First-principles data

[DFT-PBEsol] Cu₃Co in P-6m2, (11-20) facet, 3.7 Å thick film: work function = 4.60 eV